C5N4 (space group R3c), at p = 2 GPa / rVV10 / theoretical smallest direct gap 5.328 eV
Ta4Cu3AgAl4 (space group P2/m) / GGA-PBEsol / E_f -0.2 eV/atom